ordered In0.5Ga0.25Al0.25P (space group P3m1, trigonal) by r²SCAN => calculated E_gap 1.19 eV [observed: In0.5Ga0.25Al0.25P (alloy, F-43m): band gap = 2.25 eV (disordered alloy, at direct-indirect crossover composition)]
BaPdPbSi2 (space group I4mm) by DFT-LDA => calculated E_gap 0.00 eV
alpha-lithium gallate (space group R-3m, rhombohedral) by RS-DDH => calculated E_gap 6.90 eV [observed: LiGaO2 (orthorhombic, Pna21): band gap = 5.6 eV]
ZrV3In2C2 (space group P3m1, trigonal) by GGA-PBEsol => calculated E_gap 0.00 eV
SrPtSeO6 (space group P312, trigonal) by PBE0 => calculated E_gap 4.81 eV
Lu3Al (space group Pm-3m, cubic) by GGA-PBEsol => calculated E_gap 0.00 eV
BaSe2S (space group P-421m, tetragonal), uniaxial strain ε = -1% along [100] by HISS => calculated E_gap 2.33 eV
BeCuGaS3 (space group Cm), on the lattice of BeCuGaSe3 by r²SCAN => calculated E_gap 0.87 eV
Pt2Au (space group I4/mmm, tetragonal), lattice fixed to that of Pt2Pd by optB88-vdW => calculated E_gap 0.00 eV
GaAl2P3 (space group P3m1, trigonal), uniaxial strain ε = -2.4% along [0001] by TASK => calculated E_gap 2.24 eV
Be2GeSiP4 (space group I-4) by PBE0 => calculated E_gap 2.23 eV
magnesium chromate (space group Cmcm, orthorhombic) by evGW0@r2SCAN => calculated E_gap 5.37 eV
CaSbO2Cl (space group P21/m, monoclinic), +1% isotropic strain within the (001) plane by GW (G₀W₀@HSE06) => calculated E_gap 5.46 eV
Ba2AuIn3 (space group Cm), at 8 GPa by GGA-PBEsol => calculated E_gap 0.00 eV
TaWTiC3 (space group R3, rhombohedral) by HSE => calculated E_gap 0.00 eV
ordered GaTe0.75Se0.25 (space group Pm, monoclinic) by evGW0@r2SCAN (remark: doubtful) => calculated E_gap 0.89 eV